First-principles data

CdZn3Se3Te (R3m, no. 160), Zn_Te⁰ defect, calculated in a cell of 32 atoms by r2SCAN+D4 → net spin moment of the cell 2 μB, largest spin moment on one atom 0.237 μB
L10 NiPt, Ru_Ni defect, sublattice concentration 1/16 by DFT (r2SCAN) (remark: doubtful) → net spin moment of the cell 20.24 μB
P2WO8, Si_P defect in a sheet, sublattice concentration 1/6 by DFT (r2SCAN) → net spin moment of the cell 1 μB, largest spin moment on one atom 0.627 μB
In4Al2PAs5 (P3m1, no. 156), Al_As⁰ defect (site 5 of 5), calculated in a cell of 36 atoms by DFT-PBEsol (remark: doubtful) → net spin moment of the cell 0.247 μB, largest spin moment on one atom 0.015 μB
Hf3ZrS4Se4 (P2/m), neutral Se vacancy (next to 1 Hf and 2 Zr), 24-atom cell by rVV10 (remark: doubtful: the moment doesn't fit the electron count, so bands are partly filled on this k-mesh) → net spin moment of the cell 1.648 μB, largest spin moment on one atom 0.241 μB
Rb2CrH5 (P4/mmm, no. 123), V_Cr⁰ defect, calculated in a cell of 32 atoms by PBEsol+SOC (remark: not the ground state) → net spin moment of the cell 9.998 μB, largest spin moment on one atom 3.359 μB, largest orbital moment on one atom, in size 0.026 μB
Mg3MoO6 (R3, no. 146), Li_Mg defect (site 1 of 3), sublattice concentration 1/21 by r2SCAN+D3(BJ)-ATM → net spin moment of the cell 1 μB, largest spin moment on one atom 0.195 μB
Sr3NiPtO6 (R-3c), neutral F interstitial, 44-atom cell by r2SCAN+rVV10 → net spin moment of the cell 9 μB, largest spin moment on one atom 1.718 μB
rutile titanium(IV) oxide, Co_Ti defect, sublattice concentration 1/16 by LDA+U → net spin moment of the cell 4.995 μB, largest spin moment on one atom 3.099 μB
In3Ga5N8 (Pm), neutral In vacancy (site 2 of 3), 32-atom cell by DFT (r2SCAN) → net spin moment of the cell 3 μB, largest spin moment on one atom 0.662 μB
Ba2In2O5 (barium indium oxide) (C2/c, no. 15), Zn_In defect, sublattice concentration 1/8 by WC → net spin moment of the cell 1 μB, largest spin moment on one atom 0.446 μB
zinc-blende magnesium selenide, Rh_Mg defect, x_Rh = 12.5% by r2SCAN+SOC → net spin moment of the cell 2.988 μB, largest spin moment on one atom 1.891 μB, largest orbital moment on one atom, in size 0.197 μB